Q: What does DD-PBE0 on HSE06 geometries give for Ga on Zr's site next to N on O's site in monoclinic ZrO2 (P21/c) (charge +3, spin 1/2, on the O site with 3 Zr at a mean 2.09 Å, about C1 symmetry, nucleus: Zr with 7 O at 2.03 to 2.43 Å, 3.44 Å from the atom with the most spin)?
A: The quadrupolar coupling constant of ⁹¹Zr is -44.2 MHz and the spin-up minus spin-down electron count in the atom's Voronoi cell is 0.005 electrons.

Task: estimate the r²SCAN+rVV10 result for the band of the rock of BH2 bonded to Ge (one mode per cell) at the reacting site after the step BH3(g) → BH2* + H* (at two bonded surface atoms (bare Ge and bare Ge)) on Ge(110) slab with H atoms on the remaining surface sites (1.4 nm² cell) (remark: the product may have lower forms).
Answer: harmonic frequency ω 623 1/cm and harmonic wavenumber with deuterium substituted for hydrogen 480 1/cm